Simulation summary

We ran PBEsol on O4 Sr1 W1 (P2/c) (uniaxial [001] strain of -1.5%) and found that its longest O–X distance (X = first-shell neighbor) is 1.930 angstrom and its mean transverse strain ε_trans is 0.743 %.